Computed values

Y2MnGa8 (P4/mmm) | r²SCAN | number of electrons in occupied 4p states per Ga atom 2.0 | normalized first moment of the occupied Ga 4p projected density of states about EF -3.28 eV
high-temperature trithallium lead pentabromide | r²SCAN+rVV10 | number of electrons in occupied 4p states per Br atom 5.4 | VBM-referenced center of mass of the occupied Br 4p partial DOS -1.70 eV
triclinic NiRu₃Rh₂ (No. 2) | r²SCAN | number of electrons in occupied 3d states per Ni atom 8.7 | normalized first moment of the occupied Ni 3d projected density of states about EF -2.05 eV | number of electrons in occupied 4d states per Ru atom 7.2 | normalized first moment of the occupied Ru 4d projected density of states about EF -3.28 eV | number of electrons in occupied 4d states per Rh atom 8.1 | normalized first moment of the occupied Rh 4d projected density of states about EF -3.50 eV
orthorhombic La₃Pt₂Ga₉ (No. 71) | r²SCAN | number of electrons in occupied 5d states per La atom 2.2 | normalized first moment of the occupied La 5d projected density of states about EF -2.58 eV | number of electrons in occupied 4f states per La atom 0.2 | normalized first moment of the occupied La 4f projected density of states about EF -1.92 eV | number of electrons in occupied 5d states per Pt atom 8.9 | normalized first moment of the occupied Pt 5d projected density of states about EF -3.60 eV
orthorhombic FeCo₅ (No. 65) | r²SCAN | number of electrons in occupied 3d states per Fe atom 6.7 | normalized first moment of the occupied Fe 3d projected density of states about EF -3.39 eV | number of electrons in occupied 3d states per Co atom 7.7 | normalized first moment of the occupied Co 3d projected density of states about EF -3.21 eV
monoclinic C₈H₆N₂O (No. 14) | r²SCAN+rVV10 | number of electrons in occupied 2p states per N atom 3.5 | VBM-referenced center of mass of the occupied N 2p partial DOS -5.00 eV
orthorhombic KSrCrO₄ (No. 62) | r²SCAN+U | number of electrons in occupied 3p states per K atom 6.0 | VBM-referenced center of mass of the occupied K 3p partial DOS -13.83 eV | number of electrons in occupied 3d states per Cr atom 4.0 | VBM-referenced center of mass of the occupied Cr 3d partial DOS -5.24 eV | number of electrons in occupied 2p states per O atom 4.9 | VBM-referenced center of mass of the occupied O 2p partial DOS -4.17 eV
triclinic C₁₁H₈CdClN₃S (No. 2) | r²SCAN+rVV10 | number of electrons in occupied 1s states per H atom 0.7 | VBM-referenced center of mass of the occupied H 1s partial DOS -6.07 eV | number of electrons in occupied 3p states per S atom 4.3 | VBM-referenced center of mass of the occupied S 3p partial DOS -1.86 eV | number of electrons in occupied 3p states per Cl atom 5.7 | VBM-referenced center of mass of the occupied Cl 3p partial DOS -1.54 eV
tetragonal NbV₂Mn₃ (No. 123) | r²SCAN | number of electrons in occupied 4d states per Nb atom 4.5 | normalized first moment of the occupied Nb 4d projected density of states about EF -1.98 eV | number of electrons in occupied 3d states per V atom 3.9 | normalized first moment of the occupied V 3d projected density of states about EF -1.93 eV | number of electrons in occupied 3d states per Mn atom 5.8 | normalized first moment of the occupied Mn 3d projected density of states about EF -2.47 eV
tetragonal MoRh₅In₄ (No. 123) | r²SCAN | number of electrons in occupied 4d states per Mo atom 5.0 | normalized first moment of the occupied Mo 4d projected density of states about EF -2.69 eV | number of electrons in occupied 4d states per Rh atom 8.4 | normalized first moment of the occupied Rh 4d projected density of states about EF -2.53 eV | number of electrons in occupied 5s states per In atom 0.9 | normalized first moment of the occupied In 5s projected density of states about EF -6.92 eV
monoclinic Zr₂CoGa₂ (No. 12) | r²SCAN | number of electrons in occupied 4d states per Zr atom 3.0 | normalized first moment of the occupied Zr 4d projected density of states about EF -1.87 eV | number of electrons in occupied 3d states per Co atom 7.8 | normalized first moment of the occupied Co 3d projected density of states about EF -1.93 eV | number of electrons in occupied 4s states per Ga atom 1.1 | normalized first moment of the occupied Ga 4s projected density of states about EF -6.73 eV
Y6GaP2S3 (C2/m) | r²SCAN | number of electrons in occupied 4d states per Y atom 2.0 | number of electrons in occupied 4s states per Ga atom 1.2 | normalized first moment of the occupied Ga 4s projected density of states about EF -6.05 eV | number of electrons in occupied 4p states per Ga atom 2.4 | normalized first moment of the occupied Ga 4p projected density of states about EF -1.15 eV | number of electrons in occupied 3p states per P atom 4.0
chalcopyrite BeSiAs₂ (No. 122) | r²SCAN | number of electrons in occupied 3p states per Si atom 2.4 | number of electrons in occupied 4s states per As atom 1.4 | VBM-referenced center of mass of the occupied As 4s partial DOS -11.24 eV | number of electrons in occupied 4p states per As atom 3.6 | VBM-referenced center of mass of the occupied As 4p partial DOS -3.28 eV
tetragonal InGaMoO₆ (No. 102) | r²SCAN | number of electrons in occupied 4p states per Ga atom 0.7 | VBM-referenced center of mass of the occupied Ga 4p partial DOS -4.21 eV | number of electrons in occupied 4d states per Mo atom 3.3 | VBM-referenced center of mass of the occupied Mo 4d partial DOS -4.59 eV | number of electrons in occupied 2p states per O atom 4.8 | VBM-referenced center of mass of the occupied O 2p partial DOS -2.68 eV
tetragonal iron antimonate (No. 119) | r²SCAN+U | number of electrons in occupied 3d states per Fe atom 5.6 | VBM-referenced center of mass of the occupied Fe 3d partial DOS -5.05 eV | number of electrons in occupied 5s states per Sb atom 0.7 | VBM-referenced center of mass of the occupied Sb 5s partial DOS -8.00 eV | number of electrons in occupied 5p states per Sb atom 1.0 | VBM-referenced center of mass of the occupied Sb 5p partial DOS -4.75 eV
NiPd4Ag (P4/mmm) | r²SCAN | number of electrons in occupied 3d states per Ni atom 8.7 | normalized first moment of the occupied Ni 3d projected density of states about EF -2.15 eV | number of electrons in occupied 4d states per Pd atom 9.4 | normalized first moment of the occupied Pd 4d projected density of states about EF -2.53 eV | number of electrons in occupied 4d states per Ag atom 9.8 | normalized first moment of the occupied Ag 4d projected density of states about EF -4.32 eV
tetragonal FeSc(AsO₄)₂ (No. 119) | r²SCAN+U | number of electrons in occupied 4p states per As atom 1.2 | VBM-referenced center of mass of the occupied As 4p partial DOS -4.53 eV | number of electrons in occupied 2p states per O atom 5.0 | VBM-referenced center of mass of the occupied O 2p partial DOS -2.29 eV
triclinic C₁₀H₁₁NO₄ (No. 2) | r²SCAN+rVV10 | number of electrons in occupied 2p states per C atom 2.6 | VBM-referenced center of mass of the occupied C 2p partial DOS -4.86 eV | number of electrons in occupied 1s states per H atom 0.7 | VBM-referenced center of mass of the occupied H 1s partial DOS -5.21 eV | number of electrons in occupied 2p states per O atom 4.6 | VBM-referenced center of mass of the occupied O 2p partial DOS -3.59 eV
tetragonal Mg₂AlSi₂ (No. 127) | r²SCAN | number of electrons in occupied 3p states per Al atom 2.6 | normalized first moment of the occupied Al 3p projected density of states about EF -4.29 eV | number of electrons in occupied 3p states per Si atom 3.5 | normalized first moment of the occupied Si 3p projected density of states about EF -3.76 eV
monoclinic Ba₂As₃ (No. 14) | r²SCAN+rVV10 | number of electrons in occupied 5p states per Ba atom 6.0 | VBM-referenced center of mass of the occupied Ba 5p partial DOS -13.27 eV | number of electrons in occupied 4s states per As atom 1.8 | VBM-referenced center of mass of the occupied As 4s partial DOS -10.01 eV | number of electrons in occupied 4p states per As atom 4.1 | VBM-referenced center of mass of the occupied As 4p partial DOS -2.08 eV
cubic copper diselenide (No. 205) | r²SCAN | number of electrons in occupied 3d states per Cu atom 9.6 | normalized first moment of the occupied Cu 3d projected density of states about EF -2.71 eV | number of electrons in occupied 4p states per Se atom 4.4 | normalized first moment of the occupied Se 4p projected density of states about EF -3.82 eV
Zr2Zn3Ga3 (Pmmm) | r²SCAN | number of electrons in occupied 4d states per Zr atom 3.7 | normalized first moment of the occupied Zr 4d projected density of states about EF -2.22 eV | number of electrons in occupied 3d states per Zn atom 9.9 | normalized first moment of the occupied Zn 3d projected density of states about EF -7.53 eV | number of electrons in occupied 4s states per Ga atom 1.2 | normalized first moment of the occupied Ga 4s projected density of states about EF -6.76 eV
monoclinic Ba₇Sc₇F₃₄ (No. 12) | r²SCAN | number of electrons in occupied 5p states per Ba atom 5.9 | VBM-referenced center of mass of the occupied Ba 5p partial DOS -15.54 eV | number of electrons in occupied 3d states per Sc atom 1.1 | VBM-referenced center of mass of the occupied Sc 3d partial DOS -8.75 eV | number of electrons in occupied 2p states per F atom 5.6 | VBM-referenced center of mass of the occupied F 2p partial DOS -8.42 eV
orthorhombic Cr₂MnGa (No. 44) | r²SCAN | number of electrons in occupied 3d states per Cr atom 5.1 | normalized first moment of the occupied Cr 3d projected density of states about EF -2.50 eV | number of electrons in occupied 3d states per Mn atom 5.6 | normalized first moment of the occupied Mn 3d projected density of states about EF -3.46 eV | number of electrons in occupied 4s states per Ga atom 1.2 | normalized first moment of the occupied Ga 4s projected density of states about EF -7.49 eV
C4H4AgF4N2NbO (Cmce) | r²SCAN+rVV10 | number of electrons in occupied 2p states per O atom 4.8 | VBM-referenced center of mass of the occupied O 2p partial DOS -3.75 eV | number of electrons in occupied 2p states per N atom 3.2 | VBM-referenced center of mass of the occupied N 2p partial DOS -5.39 eV | number of electrons in occupied 1s states per H atom 0.6 | VBM-referenced center of mass of the occupied H 1s partial DOS -6.72 eV
tetragonal La₅SnTe₄ (No. 87) | r²SCAN+rVV10 | number of electrons in occupied 5d states per La atom 2.1 | number of electrons in occupied 4f states per La atom 0.2 | normalized first moment of the occupied La 4f projected density of states about EF -1.97 eV | number of electrons in occupied 5s states per Sn atom 1.3 | normalized first moment of the occupied Sn 5s projected density of states about EF -7.06 eV | number of electrons in occupied 5p states per Sn atom 3.0
monoclinic Sr₂GaSiP (No. 11) | r²SCAN+rVV10 | number of electrons in occupied 4s states per Ga atom 1.1 | VBM-referenced center of mass of the occupied Ga 4s partial DOS -7.23 eV | number of electrons in occupied 4p states per Ga atom 2.2 | number of electrons in occupied 3p states per Si atom 3.5 | VBM-referenced center of mass of the occupied Si 3p partial DOS -1.72 eV | number of electrons in occupied 3p states per P atom 4.6
Pd2CuIn (P4/mmm) | r²SCAN | number of electrons in occupied 5p states per In atom 2.1 | normalized first moment of the occupied In 5p projected density of states about EF -4.03 eV
hexagonal Cu₆ZnSn (No. 187) | r²SCAN | number of electrons in occupied 5p states per Sn atom 3.5 | normalized first moment of the occupied Sn 5p projected density of states about EF -4.33 eV
tetragonal YScMgAg (No. 99) | r²SCAN | number of electrons in occupied 4d states per Y atom 2.3 | normalized first moment of the occupied Y 4d projected density of states about EF -1.46 eV | number of electrons in occupied 3d states per Sc atom 1.9 | normalized first moment of the occupied Sc 3d projected density of states about EF -1.27 eV | number of electrons in occupied 4d states per Ag atom 9.7 | normalized first moment of the occupied Ag 4d projected density of states about EF -5.28 eV
monoclinic MgSnF₄ (No. 5) | r²SCAN+rVV10 | number of electrons in occupied 5s states per Sn atom 1.7 | VBM-referenced center of mass of the occupied Sn 5s partial DOS -3.47 eV | number of electrons in occupied 5p states per Sn atom 0.9 | VBM-referenced center of mass of the occupied Sn 5p partial DOS -3.78 eV | number of electrons in occupied 2p states per F atom 5.7 | VBM-referenced center of mass of the occupied F 2p partial DOS -4.02 eV
tetragonal S12A7 (No. 82) | r²SCAN | number of electrons in occupied 3p states per Al atom 0.7 | VBM-referenced center of mass of the occupied Al 3p partial DOS -4.74 eV | number of electrons in occupied 2p states per O atom 5.3 | VBM-referenced center of mass of the occupied O 2p partial DOS -3.70 eV